Relaxed structures from a DFT study of interstitial H in amorphous In-Mg oxide (In:Mg = 5:1)

They can include metastable forms and reference structures, such as a clean host or a free molecule. Learned potentials proposed many of the starting structures, and made any amorphous part.

A periodic cell (HIn50Mg10O85, charge -1), relaxed in r2SCAN:
146
Lattice="12.3427 0 0 0 12.3427 0 0 0 12.3427" pbc="T T T"
O 12.292 9.5 0.091
In 1.757 10.599 0.082
In 5.248 0.108 0.248
Mg 1.94 1.55 0.243
In 5.159 3.203 0.183
O 8.387 4.012 0.257
Mg 11.282 0.779 0.428
O 1.723 6.282 0.36
O 3.843 1.566 0.758
In 5.094 9.002 0.838
O 0.802 0.006 0.865
O 7.096 7.637 0.886
In 8.31 11.083 0.896
O 9.282 0.536 0.976
O 3.606 4.351 0.962
O 9.309 9.299 1.04
O 6.271 10.821 0.978
In 10.334 4.357 1.072
In 7.166 5.584 1.23
Mg 1.615 4.335 1.324
O 2.72 9.333 1.511
O 12.227 7.444 1.926
O 4.435 6.965 1.984
In 11.35 9.376 2.024
O 6.12 4.05 2.145
O 9.221 5.988 2.054
In 2.112 7.405 2.142
Mg 8.482 7.939 2.333
O 1.795 2.567 2.446
O 5.619 0.852 2.634
O 11.52 1.47 2.694
O 11.696 4.468 2.667
In 4.257 4.907 2.919
O 10.798 11.198 2.888
In 3.575 1.524 2.983
O 2.149 5.445 3.027
In 9.61 0.661 3.118
O 4.992 9.704 3.064
O 2.603 12.072 3.125
In 0.473 12.153 3.067
O 8.113 11.177 3.159
In 11.024 6.397 3.33
O 8.748 2.531 3.363
O 0.673 9.95 3.443
O 10.073 8.367 3.509
In 2.894 10.106 3.542
O 7.047 7.333 3.636
In 6.601 2.56 3.695
In 6.127 11.47 3.693
In 0.298 2.874 3.895
In 4.987 7.792 3.992
O 4.463 3.13 4.093
O 2.692 8.04 4.181
In 9.556 10.226 4.464
O 4.43 5.883 4.809
O 0.116 6.926 4.867
In 9.515 3.517 5.049
O 7.377 4.135 5.027
In 2.114 6.025 5.037
O 0.52 0.578 5.134
O 6.75 0.908 5.122
O 9.907 5.661 5.104
In 7.895 6.272 5.096
O 9.636 0.052 5.214
In 0.54 9.086 5.355
O 1.618 3.904 5.46
O 3.68 1.085 5.565
O 5.359 10.818 5.582
O 11.413 2.941 5.663
O 2.261 10.342 5.759
O 8.481 9.084 5.869
O 11.069 10.123 6.004
In 3.509 3.126 6.093
O 5.095 8.237 6.154
In 11.343 12.223 6.495
In 2.07 0.165 6.556
In 11.353 6.486 6.6
In 5.273 0.252 6.714
In 8.203 0.704 6.661
In 6.692 9.604 6.78
In 4.831 6.27 6.923
O 8.808 2.823 6.951
O 7.11 6.012 6.951
O 2.692 6.165 7.026
In 6.871 3.777 7.102
In 3.659 9.621 7.101
O 0.272 8.163 7.226
In 0.48 3.313 7.322
O 4.811 4.184 7.342
H 11.798 4.994 7.395
In 9.815 9.232 7.628
O 6.344 1.746 7.718
O 2.291 2.315 7.725
O 7.149 11.525 7.674
O 9.876 7.116 7.919
O 3.611 11.758 7.871
O 0.55 11.881 7.856
O 9.872 0.386 7.989
O 7.893 9.003 8.541
O 5.248 9.733 8.492
Mg 7.545 7.057 8.554
In 9.837 2.474 8.729
O 2.756 8.488 8.732
In 1.914 6.386 8.935
O 5.554 6.648 8.927
In 0.662 9.361 8.932
O 11.875 2.204 9.052
O 0.971 4.438 9.144
O 10.986 10.027 9.123
O 6.936 3.892 9.242
O 10.011 4.392 9.648
Mg 0.374 0.225 9.748
Mg 5.162 4.781 9.658
In 6.874 10.632 9.683
In 6.39 1.805 9.844
In 2.533 3.099 9.918
In 10.498 6.546 9.872
O 0.293 7.34 9.924
In 4.699 8.277 9.87
Mg 9.633 12.167 9.911
In 3.405 11.845 9.958
O 3.325 5.372 10.131
O 8.582 1.576 10.178
O 1.504 10.753 10.248
O 8.32 6.64 10.3
O 5.568 12.241 10.276
O 4.589 2.926 10.374
O 2.098 1.078 10.499
In 11.924 3.68 10.748
In 8.098 4.663 10.689
O 6.343 9.095 11.037
O 8.649 10.764 10.977
O 11.217 12.136 11.017
Mg 10.839 10.095 11.118
O 10.347 8.13 11.218
In 8.266 8.38 11.582
O 5.922 5.121 11.734
O 3.914 8.039 11.722
O 11.255 5.481 11.784
O 1.328 3.307 11.864
O 3.737 11.103 11.914
O 6.614 1.745 12.091
In 3.765 6.038 12.105
In 12.319 7.316 12.099
Mg 8.644 2.009 12.18
O 10.718 2.635 12.21

A periodic cell (HIn50Mg10O85, charge -1), relaxed in HSE06:
146
Lattice="12.3427 0 0 0 12.3427 0 0 0 12.3427" pbc="T T T"
O 12.272 9.497 0.088
In 1.733 10.598 0.069
In 5.232 0.09 0.221
Mg 1.951 1.527 0.191
In 5.153 3.2 0.182
O 8.405 4.018 0.227
Mg 11.282 0.781 0.416
O 1.728 6.297 0.364
O 3.847 1.564 0.757
O 0.8 0.01 0.862
O 7.098 7.61 0.896
In 5.167 8.931 0.887
O 6.262 10.805 0.934
In 8.3 11.082 0.896
O 9.277 0.532 0.972
O 3.627 4.367 0.971
O 9.279 9.294 1.037
In 10.348 4.372 1.053
In 7.177 5.552 1.201
Mg 1.649 4.322 1.318
O 2.676 9.335 1.503
O 12.214 7.444 1.921
O 9.21 5.979 2.043
O 4.444 6.989 2.01
In 11.342 9.372 2.02
In 2.111 7.409 2.143
O 6.128 4.057 2.158
Mg 8.473 7.924 2.349
O 1.79 2.584 2.464
O 5.602 0.842 2.664
O 11.517 1.466 2.713
O 11.659 4.474 2.677
In 4.269 4.917 2.928
O 10.791 11.193 2.874
In 3.563 1.524 2.959
O 2.165 5.458 3.026
In 9.612 0.659 3.114
O 4.985 9.711 3.069
In 0.465 12.155 3.071
O 8.104 11.191 3.155
O 2.589 12.082 3.159
In 11.011 6.402 3.331
O 8.73 2.501 3.405
O 10.069 8.374 3.499
O 0.66 9.958 3.454
In 2.877 10.105 3.51
In 6.585 2.545 3.71
O 7.052 7.369 3.69
In 6.131 11.477 3.721
In 0.286 2.893 3.885
In 4.983 7.81 4.017
O 4.447 3.121 4.077
O 2.685 8.047 4.17
In 9.565 10.239 4.455
O 4.438 5.901 4.804
O 0.109 6.926 4.863
O 7.367 4.106 5.045
In 2.115 6.032 5.033
O 0.51 0.558 5.132
O 6.746 0.911 5.149
In 9.513 3.502 5.061
O 9.886 5.652 5.098
In 7.862 6.206 5.081
O 9.638 0.053 5.217
In 0.547 9.093 5.359
O 1.622 3.917 5.458
O 3.681 1.088 5.609
O 5.384 10.827 5.595
O 11.423 2.97 5.655
O 2.277 10.321 5.771
O 8.489 9.191 5.89
O 11.082 10.121 5.996
In 3.498 3.123 6.084
O 5.091 8.242 6.176
In 2.07 0.129 6.524
In 11.339 12.215 6.492
In 11.359 6.488 6.589
In 5.271 0.25 6.734
In 8.203 0.688 6.667
In 6.689 9.617 6.794
In 4.835 6.263 6.924
O 8.802 2.812 6.957
O 7.113 6.001 6.952
O 2.701 6.181 7.016
In 6.863 3.76 7.118
In 3.655 9.603 7.128
O 0.301 8.156 7.217
In 0.489 3.323 7.319
O 4.816 4.181 7.295
H 11.804 5.009 7.403
In 9.807 9.242 7.622
O 6.335 1.741 7.739
O 2.298 2.361 7.735
O 7.143 11.532 7.699
O 0.549 11.941 7.834
O 9.911 7.135 7.912
O 3.603 11.742 7.87
O 9.868 0.39 7.994
O 7.889 8.995 8.524
O 5.243 9.73 8.512
Mg 7.532 7.057 8.557
In 9.843 2.478 8.719
O 2.771 8.469 8.755
In 1.929 6.375 8.926
O 5.55 6.643 8.925
In 0.661 9.307 8.95
O 11.867 2.235 9.043
O 0.983 4.444 9.144
O 11.006 9.997 9.104
O 6.925 3.892 9.252
O 10.029 4.4 9.632
Mg 0.366 0.215 9.726
Mg 5.175 4.794 9.701
In 6.881 10.626 9.689
In 6.377 1.803 9.852
In 2.537 3.09 9.887
In 10.505 6.555 9.858
O 0.304 7.32 9.93
In 4.723 8.269 9.882
In 3.382 11.842 9.94
Mg 9.618 12.205 9.928
O 3.334 5.391 10.136
O 8.58 1.615 10.178
O 1.487 10.733 10.228
O 8.331 6.625 10.293
O 5.563 12.236 10.277
O 4.579 2.931 10.378
O 2.087 1.077 10.469
In 11.941 3.681 10.744
In 8.137 4.644 10.655
O 6.393 9.069 11.017
O 8.649 10.793 10.968
O 11.216 12.143 11.002
Mg 10.833 10.099 11.091
O 10.344 8.125 11.21
In 8.279 8.356 11.592
O 5.914 5.111 11.746
O 3.991 8.03 11.75
O 1.345 3.301 11.85
O 11.265 5.48 11.773
O 3.677 11.164 11.894
O 6.599 1.741 12.091
In 3.753 6.039 12.103
In 12.316 7.314 12.102
Mg 8.638 2.01 12.183
O 10.732 2.647 12.211
